## Ba₂S₃ (space group C2/c, #15)
DD-RSH-CAM with spin-orbit coupling results
calculated DD-RSH-CAM minimum direct gap minus fundamental gap: 0.21 eV

## wurtzite CdS
DD-RSH-CAM with spin-orbit coupling results
calculated DD-RSH-CAM minimum direct gap minus fundamental gap: 0.00 eV

## tetragonal Ba₂MgSi₂O₇
DD-RSH-CAM with spin-orbit coupling results
calculated DD-RSH-CAM minimum direct gap minus fundamental gap: 0.06 eV

## MgCN₂ (space group R3̄m, #166)
DD-RSH-CAM results
calculated DD-RSH-CAM minimum direct gap minus fundamental gap: 0.57 eV

## Ca₂SnO₄ (space group Pbam, #55)
DD-RSH-CAM with spin-orbit coupling results
calculated DD-RSH-CAM minimum direct gap minus fundamental gap: 0.20 eV

## Pb₃TiO₅ (space group Pmm2, #25)
DD-RSH-CAM with spin-orbit coupling results
calculated DD-RSH-CAM minimum direct gap minus fundamental gap: 0.62 eV

## Y₆UO₁₂ (space group R3̄, #148)
DD-RSH-CAM with spin-orbit coupling results
calculated DD-RSH-CAM minimum direct gap minus fundamental gap: 0.04 eV

## stibnite Sb2S3 (space group Pnma)
DD-RSH-CAM with spin-orbit coupling results
calculated DD-RSH-CAM minimum direct gap minus fundamental gap: 0.09 eV

## BaLaCuTe3 (space group Pnma)
DD-RSH-CAM with spin-orbit coupling results
calculated DD-RSH-CAM minimum direct gap minus fundamental gap: 0.00 eV

## ilmenite-type ZnGeO3 (space group R-3)
DD-RSH-CAM with spin-orbit coupling results
calculated DD-RSH-CAM minimum direct gap minus fundamental gap: 0.21 eV

## ordered Mg₀.₆Hg₀.₄Se (space group I4̄m2, #119)
DD-RSH-CAM with spin-orbit coupling results
calculated DD-RSH-CAM minimum direct gap minus fundamental gap: 0.00 eV

## LaInS₃ (space group Pnma, #62)
DD-RSH-CAM with spin-orbit coupling results
calculated DD-RSH-CAM minimum direct gap minus fundamental gap: 0.23 eV

## Hg₃BeS₄ (space group I4̄2m, #121)
DD-RSH-CAM with spin-orbit coupling results
calculated DD-RSH-CAM minimum direct gap minus fundamental gap: 0.00 eV

## wurtzite ZnSe (space group P6₃mc, #186)
DD-RSH-CAM with spin-orbit coupling results
calculated DD-RSH-CAM minimum direct gap minus fundamental gap: 0.00 eV

## PbTi₃O₇ (space group P2₁/m, #11)
DD-RSH-CAM with spin-orbit coupling results
calculated DD-RSH-CAM minimum direct gap minus fundamental gap: 0.36 eV

## RbSn₃As₃ (space group Pnma, #62)
DD-RSH-CAM with spin-orbit coupling results
calculated DD-RSH-CAM minimum direct gap minus fundamental gap: 0.12 eV

## 1:2 ordered perovskite Ba₃MgNb₂O₉
DD-RSH-CAM with spin-orbit coupling results
calculated DD-RSH-CAM minimum direct gap minus fundamental gap: 0.23 eV

## ordered Cd₀.₂Zn₀.₈O (space group I4̄m2, #119)
DD-RSH-CAM with spin-orbit coupling results
calculated DD-RSH-CAM minimum direct gap minus fundamental gap: 0.00 eV

## K₂GeSe₃ (space group P1̄, #2)
DD-RSH-CAM with spin-orbit coupling results
calculated DD-RSH-CAM minimum direct gap minus fundamental gap: 0.13 eV

## ordered Ga₀.₂₅Al₀.₇₅N (space group Pm, #6)
DD-RSH-CAM with spin-orbit coupling results
calculated DD-RSH-CAM minimum direct gap minus fundamental gap: 0.00 eV

## LaSbS₃ (space group Pnma, #62)
DD-RSH-CAM with spin-orbit coupling results
calculated DD-RSH-CAM minimum direct gap minus fundamental gap: 0.00 eV

## K₂PdTe₂ (space group Immm, #71)
DD-RSH-CAM with spin-orbit coupling results
calculated DD-RSH-CAM minimum direct gap minus fundamental gap: 1.18 eV

## pyrite-type ZnSe2 (space group Pa-3)
DD-RSH-CAM with spin-orbit coupling results
calculated DD-RSH-CAM minimum direct gap minus fundamental gap: 0.27 eV

## La₂SeF₄ (space group R3̄m, #166)
DD-RSH-CAM with spin-orbit coupling results
calculated DD-RSH-CAM minimum direct gap minus fundamental gap: 0.00 eV

## Al2TeS2 (space group I41md)
DD-RSH-CAM with spin-orbit coupling results
calculated DD-RSH-CAM minimum direct gap minus fundamental gap: 0.04 eV

## Zr₃GeO₈ (space group I4̄2m, #121)
DD-RSH-CAM with spin-orbit coupling results
calculated DD-RSH-CAM minimum direct gap minus fundamental gap: 0.20 eV

## Rb₃AlO₃ (space group C2/m, #12)
DD-RSH-CAM with spin-orbit coupling results
calculated DD-RSH-CAM minimum direct gap minus fundamental gap: 0.00 eV

## Sr₆YSc(BO₃)₆ (space group R3̄, #148)
DD-RSH-CAM with spin-orbit coupling results
calculated DD-RSH-CAM minimum direct gap minus fundamental gap: 0.05 eV

## TiS₂ (space group Pnma, #62)
DD-RSH-CAM results
calculated DD-RSH-CAM minimum direct gap minus fundamental gap: 0.00 eV

## ScInS₃ (space group Cmc2₁, #36)
DD-RSH-CAM with spin-orbit coupling results
calculated DD-RSH-CAM minimum direct gap minus fundamental gap: 0.08 eV

## InSbF₆ (space group R3̄, #148)
DD-RSH-CAM with spin-orbit coupling results
calculated DD-RSH-CAM minimum direct gap minus fundamental gap: 0.32 eV

## SrGa₂S₄ (space group Cccm, #66)
DD-RSH-CAM with spin-orbit coupling results
calculated DD-RSH-CAM minimum direct gap minus fundamental gap: 0.10 eV